Computed values

Calculations on Mn4Fe (I4/m) with GGA-PBEsol (remark: doubtful: it relaxed to a cell whose proportions differ from the given one's by over 8%) yield a density of states within about 0.2 eV of the Fermi level of 1.399 states/eV per atom, a spin polarisation near the Fermi level of 41.58 % and a largest spin moment on one atom of 2.180 μB.

With HSE03, we obtain for NbSb (P2_13) a density of states within about 0.2 eV of the Fermi level of 0.643 states/eV per atom, a shear modulus (Hill average) of 81.55 GPa, a Young's modulus (Hill average) of 207.3 GPa, an elastic constant C11 of 265.1 GPa, an elastic constant C12 of 93.67 GPa and an elastic constant C44 of 78.87 GPa.

With r2SCAN-L, we obtain for Y2Ga2Ge2N (I4/mmm) (2.5 GPa) a density of states within about 0.2 eV of the Fermi level of 0.344 states/eV per atom.

With rev-vdW-DF2, we obtain for θ-TaN (P-6m2) a density of states within about 0.2 eV of the Fermi level of 0.031 states/eV per atom.

With optPBE-vdW, we obtain for RuGe (C2/m) (-1% uniaxial strain parallel to [001]) a density of states within about 0.2 eV of the Fermi level of 0.675 states/eV per atom.

With LDA, we obtain for V3PdCu (I4mm) (biaxial ε_∥ = +3%, (001) plane) a density of states within about 0.2 eV of the Fermi level of 0.911 states/eV per atom.

With WC, we obtain for BaCaPt (P4/nmm) (remark: doubtful) a density of states within about 0.2 eV of the Fermi level of 0.537 states/eV per atom.

Calculations on Co5Ni3Pt2 (Amm2) ([010], [001] shear strain component = +2.25%) with HSEsol yield a density of states within about 0.2 eV of the Fermi level of 0.296 states/eV per atom, a spin polarisation near the Fermi level of -26.88 % and a largest spin moment on one atom of 2.251 μB.

Calculations on Ag7Al2 (P-3m1) with GGA-PBEsol yield a density of states within about 0.2 eV of the Fermi level of 0.278 states/eV per atom.

With LDA, we obtain for YMgAl4 (F-43m) (lattice parameters set to CaMgAl4 values) a density of states within about 0.2 eV of the Fermi level of 0.716 states/eV per atom.

With LDA, we obtain for Pt3Cu4 (R3m) a density of states within about 0.2 eV of the Fermi level of 0.506 states/eV per atom.

Calculations on CeBiTe (P4/nmm) with GGA-PBEsol (remark: doubtful) yield a density of states within about 0.2 eV of the Fermi level of 3.327 states/eV per atom.

With HSE12, we obtain for C11b Cr2Al (I4/mmm) (-2% uniaxial strain parallel to [100]) a density of states within about 0.2 eV of the Fermi level of 0.387 states/eV per atom and a mean Fermi velocity of 5.659 10⁵ m/s.

With r²SCAN, we obtain for Nb2Mo5 (C2/m) a density of states within about 0.2 eV of the Fermi level of 0.493 states/eV per atom.

Calculations on CuSnBi (I4mm) with rev-vdW-DF2 yield a density of states within about 0.2 eV of the Fermi level of 0.447 states/eV per atom.

Calculations on Cd4N3 (I4/mmm) with GGA-PBEsol yield a density of states within about 0.2 eV of the Fermi level of 0.377 states/eV per atom.

Calculations on Ca2MgNi4Al3 (P-4m2) (uniaxial strain ∥ [001]: +1.6%, transverse dimensions constant) with WC (remark: doubtful) yield a density of states within about 0.2 eV of the Fermi level of 0.602 states/eV per atom.

Calculations on CrFeIr2 (Pmmm) (+3% biaxial strain in the (001) plane) with r²SCAN yield a density of states within about 0.2 eV of the Fermi level of 0.868 states/eV per atom, a mean Fermi velocity of 3.590 10⁵ m/s, a spin polarisation near the Fermi level of 1.07 % and a largest spin moment on one atom of 3.320 μB.

With BEEF-vdW, we obtain for VMo8 (I4/mmm) (biaxial ε_∥ = +2.4%, (001) plane) a density of states within about 0.2 eV of the Fermi level of 0.606 states/eV per atom, an energy relative to the unstrained cell of 25.57 meV/atom and a mean in-plane stress, positive in tension of 10.64 GPa.

With rSCAN, we obtain for Ti2BN (Cmcm) a density of states within about 0.2 eV of the Fermi level of 0.358 states/eV per atom.

Calculations on Hf2PtGe (P2_1/m) (biaxial ε_∥ = +1.5%, (001) plane) with r2SCAN-L yield a density of states within about 0.2 eV of the Fermi level of 0.620 states/eV per atom.

With r2SCAN+SOC, we obtain for PtAg3 (Pm-3m) a density of states within about 0.2 eV of the Fermi level of 0.280 states/eV per atom, a mean Fermi velocity of 8.548 10⁵ m/s and an energy relative to the I4/mmm structure of -6.12 meV/atom.

Calculations on TaNbMo2 (Pmmm) with r²SCAN yield a density of states within about 0.2 eV of the Fermi level of 0.662 states/eV per atom and a mean Fermi velocity of 6.927 10⁵ m/s.

Calculations on Ag3SF2 (Immm) with LDA yield a density of states within about 0.2 eV of the Fermi level of 0.305 states/eV per atom.